DFT results

HSE gives trigonal LiFeF6 (space group P312, #149) (on the lattice of LiRuF6) a lowest q = 0 optical phonon frequency ν_opt (minus sign if imaginary) of -49.62 cm^-1.